Sc5Al3 (space group I4/mmm), (100) surface, 10.9 Å film / DFT-LDA / work function 3.56 eV
YZn2Ga2 (space group P4/nmm, tetragonal), (100) face, 4.1 Å thick / DFT (PBEsol) / work function 4.09 eV
HfTa2Nb2C5 (space group C2/m), (001) surface, 10.0 Å film / DFT (PBEsol) / work function 3.88 eV
SrScP (space group P4/nmm, tetragonal), (100) face, 16.6 Å thick / HSE03 / work function 3.12 eV
KAgF3 (space group Pnma, orthorhombic), (100) face, 12.3 Å thick / DFT (PBEsol) / work function 6.12 eV
HgBi2 (space group P-3m1, trigonal), (10-10) face, 11.7 Å thick / r2SCAN meta-GGA / work function 4.25 eV
TaNb3Ru4 (space group P4/mmm), (110) surface, 10.7 Å film / r2SCAN meta-GGA / work function 4.53 eV
Pt3Cu7 (space group C2/m, monoclinic), (010) face, 7.5 Å thick / DFT (PBEsol) / work function 5.08 eV
In3Cu2Co2Sb3 (space group P3m1), (11-20) surface, 4.1 Å film / DFT-LDA / work function 4.47 eV
TaCuGe (space group Pnma), (001) surface, 3.7 Å film / r2SCAN meta-GGA / work function 4.18 eV
Zr3O, (11-20) slab, t ≈ 11 Å, outermost Zr atoms replaced with Ti / DFT (PBEsol) / work function 3.33 eV
FeCo2B, (010) slab, around 10 Å in thickness / DFT (PBEsol) / work function 4.33 eV
Po (space group Pm-3m), (311) surface, 11.9 Å film / HSE06 hybrid DFT / work function 4.74 eV
CrPtNi3 (space group C2/m, monoclinic), (100) face, 6.3 Å thick / r2SCAN+rVV10 / work function 4.55 eV
WPt3 (space group Pmmn, orthorhombic), (001) face, 9.7 Å thick / HSE06 hybrid DFT / work function 5.31 eV
BaMnP (space group P4/nmm, tetragonal), (100) face, 9.4 Å thick / MS1 / work function 2.54 eV
BaCu2Al (space group Pmmn, orthorhombic), (010) face, 6.9 Å thick / TM / work function 3.48 eV
Rh2ZnGe (space group P4/mmm, tetragonal), (110) face, 6.4 Å thick / BEEF-vdW / work function 4.82 eV
LaHg2, (11-20) slab, t ≈ 8 Å, outermost Hg atoms replaced with Cu / DFT-LDA / work function 3.51 eV
CrPd4 (space group I4/m, tetragonal), (110) face, 4.3 Å thick / DFT (PBEsol) (remark: not the ground state) / work function 4.89 eV
Mg2PdSn2 (space group I4_1/amd, tetragonal), (001) face, 4.9 Å thick / r2SCAN+D3(BJ)-ATM (remark: doubtful) / work function 3.96 eV
Ti4Mo3, (10-11) slab, ≈11-Å-thick layer, film plane {433} in the underlying cubic frame, outermost Ti exchanged for Nb / HSE06 hybrid DFT / work function 3.28 eV
IrTe5, (010) slab, around 8 Å in thickness / DFT (PBEsol) / work function 4.77 eV
YAu2Ga2 (space group I4/mmm, tetragonal), (100) face, 7.9 Å thick / r2SCAN+SOC / work function 4.18 eV